{"formula": "Lu2O2(O2)", "sg": "C2/m", "xc": "r²SCAN, of the electrons alone, at long wavelengths", "optical anisotropy Δn": 0.162, "refractive index": 1.993}